First-principles data

* ordered Si<sub>0.5</sub>Sn<sub>0.5</sub> [Pm-3m, #221]: WC volume 20.7 Å³ per atom
* Cd<sub>3</sub>S<sub>2</sub>Se [I-4m2, #119]: Stillinger-Weber (force field) bulk modulus 58 GPa
* MoP [P-6m2], +2% biaxial strain in the (0001) plane: DFT-PBEsol density of states within about 0.2 eV of the Fermi level 0.440 states/eV per atom, mean Fermi velocity 5.676 10⁵ m/s, energy relative to the unstrained cell 13.11 meV/atom, mean in-plane stress, positive in tension 7.428 GPa
* ordered Zr<sub>0.5</sub>Ti<sub>0.5</sub>N [R-3m, #166]: DFT-PBE volume 10.9 Å³ per atom